According to r2SCAN+U, tetragonal MgNiO2 in I4_1/amd has a net magnetization of 0.00 Bohr magnetons per atom.

According to HSE06, monoclinic Ba17Cr12PbS36 in C2 (remark: the magnetic order is undecided) has a net magnetization of 0.00 Bohr magnetons per atom.

According to HSEsol, YTa3N6 in P21/m has a net magnetization of 0.00 Bohr magnetons per atom.

At the r2SCAN+U level, monoclinic CrFeO6Y2 in P2_1/c shows a net magnetization of 0.00 Bohr magnetons per atom.

According to r²SCAN, Y8NbPd7Bi8 in F-43m has a net magnetization of 0.00 Bohr magnetons per atom.

According to r²SCAN, triclinic O16Sn11Sr4Ta in P1 has a net magnetization of 0.00 Bohr magnetons per atom.

At the r²SCAN level, triclinic AlGa14O24V in P1 (remark: the magnetic order is undecided) shows a net magnetization of 0.05 Bohr magnetons per atom.

According to r²SCAN, monoclinic ordered Gd3Ta0.25Nb0.75O7 in C2/m (remark: the magnetic order is undecided) has a net magnetization of 0.64 Bohr magnetons per atom.

At the r²SCAN level, orthorhombic Bi2In4O9 in Pbam shows a net magnetization of 0.00 Bohr magnetons per atom.

At the r²SCAN level, hexagonal Hf2P7Ru12 in P-6 shows a net magnetization of 0.00 Bohr magnetons per atom.

According to r2SCAN+rVV10, monoclinic In31Se16Sn16V in P2 has a net magnetization of 0.00 Bohr magnetons per atom.

At the r²SCAN level, BaIr2Si2 in P21/c shows a net magnetization of 0.00 Bohr magnetons per atom.

According to r2SCAN+rVV10, rhombohedral As9Ga9SZn in R3m has a net magnetization of 0.00 Bohr magnetons per atom.

According to r2SCAN+rVV10, Cs4CaCl6 in R-3c has a net magnetization of 0.00 Bohr magnetons per atom.

At the HSE06 level, monoclinic AlNbO4 in Cm shows a net magnetization of 0.00 Bohr magnetons per atom.

At the r2SCAN+U+rVV10 level, Li4Mo3O8 in C2 shows a net magnetization of 0.00 Bohr magnetons per atom.

According to r2SCAN+U, monoclinic Cu16MgO24Sr7 in Cm has a net magnetization of 0.00 Bohr magnetons per atom.

According to r²SCAN, Li24NiNb7O28 in P1 has a net magnetization of 0.00 Bohr magnetons per atom.

At the r²SCAN level, rhombohedral Co13Fe4Sm2 in R3m (remark: 4f moments left out) shows a net magnetization of 1.69 Bohr magnetons per atom.

According to r²SCAN, orthorhombic AlLaO4Sr in P2_12_12_1 has a net magnetization of 0.00 Bohr magnetons per atom.

At the r2SCAN+rVV10 level, orthorhombic N2OTi2 in Cmc2_1 shows a net magnetization of 0.00 Bohr magnetons per atom.

At the r2SCAN+rVV10 level, trigonal GeInO3 in P-31m shows a net magnetization of 0.00 Bohr magnetons per atom.

According to r²SCAN, rhombohedral AlFe6Ge in R-3m has a net magnetization of 1.84 Bohr magnetons per atom.

According to r²SCAN, orthorhombic Ba2GaSe5Tm in Cmc2_1 (remark: 4f moments left out) has a net magnetization of 0.00 Bohr magnetons per atom.

According to r²SCAN, tetragonal Ge2Ni2Sr in I4/mmm has a net magnetization of 0.00 Bohr magnetons per atom.

At the r2SCAN+U level, triclinic As4Co3Mg3O16 in P-1 shows a net magnetization of 0.00 Bohr magnetons per atom.

According to r²SCAN, cubic FeRh7 in Fm-3m has a net magnetization of 0.00 Bohr magnetons per atom.

According to PBEsol, CsCaCo4P4 in P4/mmm has a net magnetization of 0.00 Bohr magnetons per atom.

At the LDA level, hexagonal Ni2Si3 in P6_3/mmc shows a net magnetization of 0.00 Bohr magnetons per atom.

At the r2SCAN+rVV10 level, Pb31VSe32 in I4/mmm (remark: the magnetic order is undecided) shows a net magnetization of 0.05 Bohr magnetons per atom.

At the r2SCAN+rVV10 level, orthorhombic GaSb2Sm in C222_1 (remark: 4f moments left out) shows a net magnetization of 0.00 Bohr magnetons per atom.

At the r²SCAN level, orthorhombic Nd4PbTe3 in Cmmm (remark: 4f moments left out) shows a net magnetization of 0.00 Bohr magnetons per atom.